* free-standing HfO2 slab (parent phase: monoclinic P21/c, orientation: (111), cation layers: 5), 4 O_ads (peroxide)/49 Å² on each face: r2SCAN+rVV10 (remark: not checked against measurements) tensile (+) or compressive (−) surface stress along the cell's 7.26 Å axis 0.32 N/m, τ_⊥ (surface stress normal to the 7.26 Å cell edge, tension positive) 0.11 N/m, shear surface stress along the 7.26 Å cell edge (absolute value) 1.14 N/m